First-principles data

compound & symmetry & case & method & remark & number of singly occupied orbitals in the -2 charge state \\
\hline
YAl$_3$N$_4$ & Cm, No. 8 & potassium at the yttrium position, an ordered alloy & r2SCAN & the spin is unsure & 0.0 \\